DFT (r2SCAN) run on wurtzite AlN in P63mc, Ge migration by the interstitial mechanism, path: the lowest for long-range travel within one plane, charge 0 (remark: not checked against measurements) finished: migration energy = 1.12 eV
optB86b-vdW on r²SCAN geometries run on cubic RuAl in Pm-3m, vacancy-mediated migration of Ta, substituting for Al, as a complex with a vacant Al site (remark: not checked against measurements; activation energies built on it missed their lab check) finished: migration energy for three-dimensional diffusion = 3.85 eV, peak energy of the highest impurity–vacancy exchange step, measured from the most strongly bound impurity–vacancy pair = 3.85 eV